compound  space group  case  theory  remark  result
CdPbAsSb  I212121  -  OFR2  -  density of electronic states g(E) within roughly 0.2 eV on either side of the Fermi level 0.106 states/eV per atom
Ni₂ZnLu₂  Immm, no. 71  uniaxial strain ∥ [100]: -1.5%  DFT-HSE06  -  density of electronic states g(E) within roughly 0.2 eV on either side of the Fermi level 0.466 states/eV per atom; strain energy per atom 1.322 meV per atom; stress along the uniaxial loading direction (positive for tension) -1.511 GPa
Mg₄Au₃  Immm, no. 71  lattice fixed to that of Au₃Ag₄  DFT-r2SCAN  -  density of electronic states g(E) within roughly 0.2 eV on either side of the Fermi level 0.279 states/eV per atom
V₂Mo₂C₃  R3m, no. 160  -  MS-PBEl  -  density of electronic states g(E) within roughly 0.2 eV on either side of the Fermi level 0.573 states/eV per atom
CuCN₂  P6₃/mmc, no. 194  -  DFT-r2SCAN  -  density of electronic states g(E) within roughly 0.2 eV on either side of the Fermi level 0.700 states/eV per atom
Ti₂VSi₂C₅  P3m1, no. 156  (112̄0) in-plane biaxial strain of -1.5%  DFT-HSE06  -  density of electronic states g(E) within roughly 0.2 eV on either side of the Fermi level 0.181 states/eV per atom; spin polarization ratio near the Fermi energy 72.87 %; maximum atom-resolved spin moment 0.351 μ_B
Ni5CuGa4  P4/mmm  -  GAM  -  density of electronic states g(E) within roughly 0.2 eV on either side of the Fermi level 0.496 states/eV per atom
CuBr₂  I4̄2d, no. 122  -  GAM  -  density of electronic states g(E) within roughly 0.2 eV on either side of the Fermi level 1.670 states/eV per atom
InNi₂Cu  I4̄m2, no. 119  lattice fixed to that of PtNi₂In  r²SCAN+rVV10  -  density of electronic states g(E) within roughly 0.2 eV on either side of the Fermi level 0.616 states/eV per atom; mean magnitude of the group velocity on the Fermi surface 4.748 10⁵ m/s; maximum atom-resolved spin moment 0.000 μ_B
ScAg5As  P4/mmm  +2% biaxial strain in the (001) plane, other dimensions held  r²SCAN+SOC  -  density of electronic states g(E) within roughly 0.2 eV on either side of the Fermi level 0.497 states/eV per atom; strain energy per atom 8.219 meV per atom; mean in-plane stress (negative in compression) 3.199 GPa
Pd2Si  P-62m  +1.5% uniaxial strain along [11-20], other dimensions held  DFT-PBEsol  -  density of electronic states g(E) within roughly 0.2 eV on either side of the Fermi level 0.208 states/eV per atom; strain energy per atom 2.536 meV per atom; stress along the uniaxial loading direction (positive for tension) 3.802 GPa
MoHfCN  P3m1, no. 156  lattice fixed to that of NbMoCN  DFT-r2SCAN  -  density of electronic states g(E) within roughly 0.2 eV on either side of the Fermi level 0.318 states/eV per atom
HgAg₂Sc₃  P4/mmm, no. 123  -  HSE12s  -  density of electronic states g(E) within roughly 0.2 eV on either side of the Fermi level 0.520 states/eV per atom
GaPtMo  Cmmm, no. 65  lattice fixed to that of MoPtAl  HISS+SOC  doubtful: it relaxed to a cell whose proportions differ from the given one's by over 8%  density of electronic states g(E) within roughly 0.2 eV on either side of the Fermi level 0.240 states/eV per atom
CoNbHfSi₂  C2/m, no. 12  (010) in-plane biaxial strain of -1.5%  DFT-PBEsol  -  density of electronic states g(E) within roughly 0.2 eV on either side of the Fermi level 0.579 states/eV per atom; strain energy per atom 6.480 meV per atom; mean in-plane stress (negative in compression) -4.890 GPa
Mo₄RuNb  Cmmm, no. 65  -  WC  -  density of electronic states g(E) within roughly 0.2 eV on either side of the Fermi level 0.926 states/eV per atom